| formula | space group | system | theory | remark | result |
|---|---|---|---|---|---|
| rhombohedral MgCrF6 | R-3, rhombohedral | - | LDA+U | doubtful | theoretical width of the largest electronic gap close to EF 1.446 eV |
| monoclinic Na2Sb2Se3S | Pm, monoclinic | - | HSE06 | - | V/N 25.2 Å³ per atom |
| Ti2WCo3Al2Ge | Pm | - | PBEsol | - | ΔEf -0.33 eV per atom |
| orthorhombic Ti3Pd4Al | Pmma, orthorhombic | neutral point defect Va_Ti (site 3 of 3), pure-element reservoirs, 32-atom supercell | BEEF-vdW | doubtful: it includes the strain energy of another functional's geometry | E_f 0.85 eV |